Computed values

Crystal & Space group & Method & Remark & Formation energy [eV per atom] \\
\hline
CaVSi2O7 & Cmcm & PBE+U & - & -3.10 \\
ordered Ge0.1Si0.9 & I-4m2 & LAK & doubtful: it includes the strain energy of another functional's geometry & 0.01 \\
ScSnSe2I & I-4m2 & DFT (LDA) & - & -0.99 \\
CaTi2Sn2 & P4/nmm & DFT (PBE) & doubtful: it includes the strain energy of another functional's geometry & -0.06 \\
ordered PdNiGe0.5Si1.5 & Pm & MS2 & doubtful: it includes the strain energy of another functional's geometry & -0.37 \\
GaBP2 & P-4m2 & SevenNet-l3i5 (machine-learned potential) & - & -0.28 \\
CdPbSSe & Cm & DFT (LDA) & doubtful: it includes the strain energy of another functional's geometry & -0.43 \\
W6AlSiC4 & P-6m2 & DFT (PBE) & doubtful: it includes the strain energy of another functional's geometry & 0.12 \\
NaBaCeSbO6 & F-43m & MACE-MPA-0 (machine-learned potential) & - & -2.57 \\
AuCu3OS & R3m & DFT (PBE) & - & -0.22 \\
Ga2SbPAs2 & I-4m2 & PW91 & doubtful: it includes the strain energy of another functional's geometry & -0.02 \\
La2Au4CdGe & R-3m & SevenNet-l3i5 (machine-learned potential) & doubtful: it relaxed to a cell whose proportions differ from the given one's by over 8% & -0.66 \\
CuCNO & R3m & MACE-MPA-0 (machine-learned potential) & - & -0.18 \\
WS3 & P4/ncc & revTPSS & doubtful: it includes the strain energy of another functional's geometry & -0.21 \\
MoZrN2 & Pnnm & DFT (r2SCAN) & doubtful: it includes the strain energy of another functional's geometry & -1.06 \\
BiScO3 & Pm-3m & SevenNet-l3i5+D3(BJ) (machine-learned potential) & - & -2.13 \\
MgCd2HgS4 & P3m1 & PET-OMat-S (machine-learned potential) & - & -0.71 \\
HfSnSe4 & R-3m & DFT (LDA) & doubtful: it includes the strain energy of another functional's geometry & -0.62 \\
spinel CdAl2S4 & Fd-3m & DFT (LDA) & - & -1.13 \\
Pb5Ge11 & P3m1 & WC & doubtful: it includes the strain energy of another functional's geometry & 0.24 \\
ScBN2 & P-6m2 & DFT (PBEsol) & - & -0.27 \\
HfZr2Nb2N5 & R3m & PET-MAD-S 1.6 (machine-learned potential) & - & -1.64 \\
WSn3Se3Te5 & P3m1 & vdW-DF-C09 & doubtful: it includes the strain energy of another functional's geometry & -0.02 \\
Pt3NiGe2Si2 & Pm & DFT (PBE) & doubtful: it includes the strain energy of another functional's geometry & -0.48 \\